DFT results

When one impact of a neutral 50 eV Ar atom on clean (100) surface of silicon with buckled dimers in a p(2×2) arrangement (incident along the normal, on a line that passes 1.31 Å from Si 0.7 Å below the top and 0.90 Å from Si 1.4 Å below the top, slab at 0 K) is calculated with r²SCAN molecular dynamics (remark: the slab is thin for this impact; one trajectory, not a mean), the kinetic energy of the remaining atoms at the end of the simulation (377 fs) is 9.43 eV, the net potential energy gained by the end of the 377 fs simulation is 24.94 eV and the time-integrated power lost through damping to the surrounding solid at the end of the 377 fs trajectory is 13.47 eV.